Simulation summary

formula	space group	theory	shear modulus G [GPa]	Young's modulus [GPa]
Ga4Nb9C8	R-3m	DFT (r2SCAN)	123	308
Ti5Ta3Al2B4C4	P63/mmc	DFT (r2SCAN)	175	416
Pt2Mn2SbSe	P-4m2	DFT (r2SCAN)	22	63
Ti4SiC2	Cmcm	DFT (r2SCAN)	123	304
Ca3P2	C2/m	DFT (r2SCAN)	24	61
Bi2GeTeO8	P-1	DFT (r2SCAN)	71	178
Mg20Sb13	C2/m	r2SCAN+rVV10	10	28
In2Pt3	Pnma	DFT (r2SCAN)	50	137